Simulation summary

PBEsol predicts that ferroelectric orthorhombic ZrO2 (space group Pca21) with 1.56% of the anion sites occupied by S (relaxed lattice, Zr32O63S simulation cell) (remark: not checked against measurements) has a lattice parameter a of 5.273 angstrom, a unit-cell parameter b of 5.068 angstrom and a unit-cell dimension along the c axis of 5.077 angstrom.
r2SCAN+rVV10 predicts that Cu_2 on clean monoclinic WO3(001) (most stable 3D or vertical isomer) has a min. d(Cu–Cu), intracluster of 2.19 angstrom, a nearest-neighbour distance to surface O of 1.81 angstrom, a cluster net charge from Bader analysis of 0.48 e, a Hirshfeld-partitioned net spin moment on the supported cluster of 0.6 μ_B and a cluster/support interaction energy with the isolated cluster kept at its adsorbed geometry (positive for attraction) of 1.76 eV.